First-principles data

According to MS-B86bl, substitutional Ga on the Pd site (Ga(Pd)) in B2 AlPd (dopant: Ga, 6.25%) has a density of states N(E) averaged over approximately E_F ± 0.4 eV of 0.297 states/eV per atom.

According to r2SCAN+SOC, the neutral B interstitial (B(i)) in AgMo7 [P4/mmm] (cell size N_atoms = 32) has a density of states N(E) averaged over approximately E_F ± 0.4 eV of 0.744 states/eV per atom.

According to r2SCAN+D3(BJ)-ATM, LaLuO2 [R-3m] has a density of states N(E) averaged over approximately E_F ± 0.4 eV of 0.225 states/eV per atom.

At the BLYP level, Hg2Ba [Imma] shows a density of states N(E) averaged over approximately E_F ± 0.4 eV of 0.639 states/eV per atom.

At the optB86b-vdW level, Mg substituting for Si in Pt2Si [I4/mmm] (1 in 8) (remark: doubtful) shows a density of states N(E) averaged over approximately E_F ± 0.4 eV of 0.322 states/eV per atom.

According to HSE12s, TiAl3-type Pd3Ta has a density of states N(E) averaged over approximately E_F ± 0.4 eV of 0.288 states/eV per atom.

At the PBEsol level, Ga2In5As2Sb5 [R3m] (remark: doubtful: it relaxed to a cell whose proportions differ from the given one's by over 8%) shows a density of states N(E) averaged over approximately E_F ± 0.4 eV of 0.067 states/eV per atom.

According to PBEsol, ZnCu5Pt2 [Pbam] has a density of states N(E) averaged over approximately E_F ± 0.4 eV of 0.263 states/eV per atom.

According to HSE06, a neutral Mn vacancy in MgMnSi [P4/nmm] (24-atom cell) has a density of states N(E) averaged over approximately E_F ± 0.4 eV of 0.314 states/eV per atom, a spin polarization near the Fermi level of 7.23 %, a net magnetic moment of the simulation cell (spin only) of 20.95 μ_B and a maximum atom-resolved spin moment of 3.239 μ_B.

At the r2SCAN+SOC level, CuPt6Hf [P4/mmm] shows a density of states N(E) averaged over approximately E_F ± 0.4 eV of 0.750 states/eV per atom.

At the SG4 level, HfNb3C4 [Cmmm] shows a density of states N(E) averaged over approximately E_F ± 0.4 eV of 0.336 states/eV per atom.

According to r2SCAN, a neutral missing Pt atom (v(Pt)) in AgAu4Pt [Cmmm] (cell size N_atoms = 36) has a density of states N(E) averaged over approximately E_F ± 0.4 eV of 0.287 states/eV per atom.

At the BLYP level, Co3NiCu2 [Pm] shows a density of states N(E) averaged over approximately E_F ± 0.4 eV of 1.168 states/eV per atom, a spin polarization near the Fermi level of -72.16 % and a maximum atom-resolved spin moment of 1.650 μ_B.

According to PBEsol, substitutional Pd on the Nb site (Pd(Nb)) in delta′-NbN (on 1 of 18 sublattice sites) has a density of states N(E) averaged over approximately E_F ± 0.4 eV of 0.247 states/eV per atom.

According to LDA+SOC, substitutional Zn on the Cu site (Zn(Cu)) (next to 6 Cu and 6 Ni) in Cu2NiCo [P-6m2] (dopant: Zn, 25%) has a density of states N(E) averaged over approximately E_F ± 0.4 eV of 0.990 states/eV per atom, a net magnetic moment of the simulation cell (spin only) of 2.922 μ_B, a maximum atom-resolved spin moment of 1.495 μ_B and a max. abs. orbital moment on a single atom of 0.068 μ_B.

At the r2SCAN level, Au4Cu2Li2Zn [C2/m] shows a density of states N(E) averaged over approximately E_F ± 0.4 eV of 0.256 states/eV per atom and an Au4Cu2Zn3–Au4Cu2Li3 mixing energy (C2/m endmembers as reference) of -10.05 meV/atom.